First-principles data

Formula, Space group, Case, Theory, Result
scandium indium nitride Sc₂InN, "Cmcm, no. 63", "(001)-oriented surface, t_film = 4.5 Å", HSE12, density of states within about 0.2 eV of the Fermi level 0.308 states/eV per atom
Sc₂SbTe, "R3̄m, no. 166", "(112̄0)-oriented surface, t_film = 8.2 Å", DFT (r2SCAN), density of states within about 0.2 eV of the Fermi level 0.731 states/eV per atom
Sc₂Cu₂Zn intermetallic, "P4/mbm, no. 127", "(100)-oriented surface, t_film = 3.5 Å", DFT (r2SCAN), density of states within about 0.2 eV of the Fermi level 0.715 states/eV per atom
gold copper germanide Au₈CuGe₂, "C2/m, no. 12", "(010)-oriented surface, t_film = 10.6 Å", hybrid DFT (HSE06), density of states within about 0.2 eV of the Fermi level 0.287 states/eV per atom
TiAu2, I4/mmm, "(101) surface, 6.3 Å film", HISS, density of states within about 0.2 eV of the Fermi level 0.433 states/eV per atom; spin polarisation near the Fermi level 17.46 %; largest spin moment on one atom 1.033 μB
Ta3GeSi5, C2, "(001) surface, 19.8 Å film", DFT (PBEsol), density of states within about 0.2 eV of the Fermi level 0.548 states/eV per atom
Y₅Ag intermetallic, "P4/mmm, no. 123", -, WC, density of states within about 0.2 eV of the Fermi level 1.542 states/eV per atom
Co3Ga2Al2, R-3m, "(0001) surface, 12.8 Å film", hybrid DFT (HSE06), density of states within about 0.2 eV of the Fermi level 0.570 states/eV per atom